Simulation summary

Crystal	System	Theory	Remark	IR intensity per cell with the field normal to the surface [km/mol]
Q³ α-cristobalite SiO₂(101) surface (4.9 SiOH nm⁻²)	band of the skeletal bend at C bonded to three C and Hf (mixed with the C-C stretch of CH3 bonded to C; the higher in wavenumber of 2 such; 2 modes per cell) at the reacting site after the step O-H* + Hf(MeCp)2Me(OMe) → O-Hf(MeCp)Me(OMe)* + MeCpH, 1.6 nm² cell	r2SCAN+rVV10	not checked against measurements; the product may have lower forms	0.8